We ran r2SCAN shifted to the HSE06 gap on Zn₂MoO₄(SeO₃) (P2₁, No. 4) and found that its refractive index for 589 nm light polarised parallel to the b-axis is 1.97, its n (λ = 589 nm, E at 30° to c) is 1.97 and its principal refractive index at 589 nm (22° from a) is 1.99.
We ran r2SCAN shifted to the HSE06 gap on Na2Cr2SnS6 (C2/m) and found that its index of refraction at 589 nm for light polarized perpendicular to the ab-plane is 2.46, its refractive index for 589 nm light polarised parallel to the b-axis is 2.90 and its refractive index n along [100] at λ = 589 nm is 2.92.
When Ba2HgO2Br2 (C2/m) is calculated with r2SCAN+rVV10 shifted to the HSE06 gap, the refractive index for 589 nm light polarised parallel to the b-axis is 1.93, the principal refractive index at 589 nm (axis nearly normal to the ab plane) is 1.94 and the principal refractive index at 589 nm (3° from a) is 2.00.
We ran r2SCAN+U+rVV10 shifted to the HSE06 gap on Rb2TlCrBr6 (P21/c) and found that its principal refractive index at 589 nm (5° from a) is 2.17, its refractive index for 589 nm light polarised parallel to the b-axis is 2.22 and its principal refractive index at 589 nm (axis nearly normal to the ab plane) is 2.24.
When CsAuSeS₂ (C2/c, No. 15) is calculated with r2SCAN+rVV10 shifted to the HSE06 gap, the n (λ = 589 nm, E at 6° to c) is 2.40, the refractive index for 589 nm light polarised parallel to the b-axis is 2.43 and the n(589 nm) nearly ⊥ bc is 2.78.
We ran r2SCAN shifted to the HSE06 gap on CeGdCu₂O₂Te₂ (P4mm, No. 99) and found that its real part of the refractive index at 589 nm with the electric field perpendicular to c is 2.83 and its refractive index nc at 589 nm is 2.79.
When SrTi(PO₄)₂ (C2/c, No. 15) is calculated with r2SCAN shifted to the HSE06 gap, the principal refractive index at 589 nm (52° from a) is 1.79, the refractive index for 589 nm light polarised parallel to the b-axis is 1.80 and the n (λ = 589 nm, E at 25° to c) is 1.87.
We ran r2SCAN+rVV10 shifted to the HSE06 gap on Rb₂Se₅ (P2₁2₁2₁, No. 19) and found that its refractive index n along [100] at λ = 589 nm is 2.96, its refractive index for 589 nm light polarised parallel to the b-axis is 3.11 and its refractive index nc at 589 nm is 2.97.
We ran r2SCAN+rVV10 shifted to the HSE06 gap on K₂C₆O₄Br₂·2H₂O (P2₁/c, No. 14) and found that its principal refractive index at 589 nm (26° from a) is 1.78, its refractive index for 589 nm light polarised parallel to the b-axis is 1.92 and its n (λ = 589 nm, E at 16° to c) is 2.38.
We ran r2SCAN+rVV10 shifted to the HSE06 gap on Na₃YbBr₆ (C2, No. 5) and found that its refractive index for 589 nm light polarised parallel to the b-axis is 1.81, its n(589 nm) nearly ⊥ bc is 1.82 and its n (λ = 589 nm, E at 8° to c) is 1.87.
We ran r2SCAN shifted to the HSE06 gap on CsCu₅Se₃ (Pmma, No. 51) and found that its refractive index n along [100] at λ = 589 nm is 3.81, its refractive index for 589 nm light polarised parallel to the b-axis is 3.21 and its refractive index nc at 589 nm is 2.78.
When TlP₅ (Pmc2₁, No. 26) is calculated with r2SCAN shifted to the HSE06 gap, the refractive index n along [100] at λ = 589 nm is 3.98, the refractive index for 589 nm light polarised parallel to the b-axis is 3.87 and the refractive index nc at 589 nm is 4.12.
We ran r2SCAN shifted to the HSE06 gap on Li4OsO5 (I4/m) and found that its real part of the refractive index at 589 nm with the electric field perpendicular to c is 2.10 and its refractive index nc at 589 nm is 3.61.
When C₅H₄N₂O₂ (Pnma, No. 62) is calculated with r2SCAN+rVV10 shifted to the HSE06 gap, the refractive index n along [100] at λ = 589 nm is 1.93, the refractive index for 589 nm light polarised parallel to the b-axis is 1.47 and the refractive index nc at 589 nm is 1.91.
When NaLiInBr₃ (P2₁/m, No. 11) is calculated with r2SCAN+rVV10 shifted to the HSE06 gap, the n (λ = 589 nm, E at 36° to c) is 1.96, the refractive index for 589 nm light polarised parallel to the b-axis is 2.00 and the principal refractive index at 589 nm (22° from a) is 2.02.
We ran r2SCAN shifted to the HSE06 gap on K₂MgV₂O₇ (P4₂/mnm, No. 136) and found that its real part of the refractive index at 589 nm with the electric field perpendicular to c is 1.77 and its refractive index nc at 589 nm is 1.83.